According to r²SCAN, Y3Cu2Ge4 (space group C2/m) has an average volume per atom of 19.7 Å3/atom. According to strained cells' levels (r²SCAN, without spin-orbit coupling), K<sub>3</sub>AsSe<sub>3</sub> (space group P2<sub>1</sub>3) has a hole deformation potential of 1.2 eV. At the AMSET without the carriers' screening of phonons (r²SCAN's bands fitted to HSE06's, with spin-orbit coupling) level, Sr2Cu2ZrS5 (space group C2/m) shows a p-type carrier mobility at 900 K computed with AMSET of 3 cm2/V·s, an AMSET-calculated p-type power factor maximized over carrier concentration at 900 K of 6.9 μW/(cm K²), a Seebeck coefficient calculated with AMSET at 900 K and a hole concentration of 10¹⁹ cm⁻³ of 501 uV/K, a maximum p-type thermoelectric figure of merit at 900 K (assumed κ<sub>L</sub>) of 0.47, a hole drift mobility along the second-best axis at T = 900 K from AMSET of 4 cm2/V·s and a hole POP scattering rate at 900 K (undoped crystal) of 581.2 per ps.